[r2SCAN] Ti4La3O12 (110) surface (Im-3): adsorption energy of whole H2 in r2SCAN = -0.10 eV
[r²SCAN+U] perovskite MnCaO3 (Pnma): net moment = 0.00 μB per atom
[r²SCAN+rVV10] Sr2CaAs4 (Fdd2): energy of formation = -1.14 eV per atom
[r²SCAN+U] Mo5O12 (Ia-3d): net moment = 0.00 μB per atom
[r²SCAN+U+rVV10] CdI2-type CoO2 (remark: the magnetic order is undecided): largest atomic moment = 1.04 μB, magnetisation = 0.00 T
[r2SCAN] Be3Ni (Pm-3m): bulk modulus = 159 GPa
[r²SCAN+rVV10] RaTe (Pm-3m): density = 7.33 g/cm³, energy above competing phases = 104 meV/atom, cohesive energy = 3.98 eV/atom
[r²SCAN+rVV10] CaAs2O6 (P-31m): electrons' distance to the next band at their edge = 1.70 eV, holes' least distance to the next band, among the states near their edge = 0.02 eV, hole mass in the lightest direction = 3.51 mₑ, hole mass in the heaviest direction = 8.13 mₑ, distance from the holes' edge to the other spin's = 0.00 eV, holes' distance to the next band at their edge = 0.22 eV
[HSE06] BeP2O6 (C2/m): calculated band gap = 8.18 eV
[PBEsol] Sc5Pd7K5Te19 (P3m1): net moment = 0.00 μB per atom
[r²SCAN+rVV10] Ni2CuGeTe8 (P-3m1): net moment = 0.00 μB per atom
[TASK] Ta2Fe3Ge2 (R3m): calculated excess of the least direct gap over the band gap in TASK = 0.13 eV
[r2SCAN] NbNi4Cu4InGa6 (P-43m), (110) surface (remark: on the NbNi2Cu2InGa2 side of (110), C next to Nb, H to Nb and Ni): barrier to splitting gaseous CH4 in r2SCAN = 0.28 eV, barrier to splitting adsorbed CH4 in r2SCAN = 0.64 eV, transition-state energy for splitting CH4 in r2SCAN = 0.28 eV
[an independent-particle absorption spectrum (r²SCAN, shifted to HSE06's gap)] Na2Li2Sr2CaSi2N6 (Cm), gap: HSE06, wavelength: 589, thickness: 500: calculated height of the onset of absorption above the band gap = 0.31 eV, refractive index at 589 nm = 2.17, birefringence at 589 nm = 0.109
[r²SCAN+U] CeBa2N2 (R-3m): shear modulus = 11 GPa, Young's modulus = 29 GPa
[r2SCAN] GaCo4Ge3 (R3): energy of formation = -0.09 eV per atom